compound  space group  method  result  experiment
Ca1 O10 P2 Rb2 W1  C2  HSE06  calculated band gap 4.78 eV  -
B3 Ni4  Pnma  PBEsol  formation energy -0.34 eV per atom  formation enthalpy = -179.1 kJ/mol (orthorhombic, 298 K)